First-principles data

Zn2MnAs2 (No. 115)
functional: r²SCAN linear response, Monte Carlo
Néel temperature by linear response: 255 K

cubic perovskite MnTlCl3 (No. 221)
functional: r²SCAN linear response, Monte Carlo
Néel temperature by linear response: 144 K
experiment: MnTlCl3 (phase not stated): Néel temperature = 118 K (neutron scattering)

K2CoPdF6 (P-1)
functional: r²SCAN linear response, Monte Carlo
Néel temperature by linear response: 20 K

CoBaON (No. 144)
functional: r²SCAN linear response, Monte Carlo
Néel temperature by linear response: 957 K

FeNaS2 (No. 122)
functional: r²SCAN linear response, Monte Carlo
Néel temperature by linear response: 1023 K

CsFeO2 (I-42d), transition: Néel
functional: r²SCAN linear response, Monte Carlo
Néel temperature by linear response: 1054 K

KOsO3 (Pm-3m)
functional: r²SCAN linear response, Monte Carlo
Néel temperature by linear response: 789 K

KCoS2 (I-42d)
functional: r²SCAN linear response, Monte Carlo
Néel temperature by linear response: 280 K

FeCuSe2 (No. 122), transition: Néel
functional: r²SCAN linear response, Monte Carlo
Néel temperature by linear response: 617 K

cubic NiO
functional: r²SCAN linear response, Monte Carlo
Néel temperature by linear response: 434 K
experiment: Néel temperature = 525 K (approximate)

Mn2LiGe (No. 63), transition: Néel
functional: PBE linear response, Monte Carlo
Néel temperature by linear response: 691 K

alpha-Fe2O3 (R-3c)
functional: r²SCAN linear response, Monte Carlo
Néel temperature by linear response: 1044 K
experiment: Néel temperature = 675 °C (hematite (α))